* SrAl2Se4 (Cccm), Br on Se's site, site 8l at 0.24 0.92 0: r²SCAN+rVV10 with HSE06 band edges (remark: further charges may be stable) no-phonon line energy for hole trapping by the defect in charge state -1 2.77 eV, lattice reorganization energy λ (h⁺ capture, initial q = -1) 1.44 eV, mean phonon energy of the q → q + 1 hole-capture transition with q = -1 23 meV, lower-bound estimate of the Huang–Rhys parameter S for hole trapping in charge state -1 63.0, classical NMP hole-capture barrier (initial charge state -1) 0.30 eV, PL peak position for radiative hole capture by the -1 charge state 1.32 eV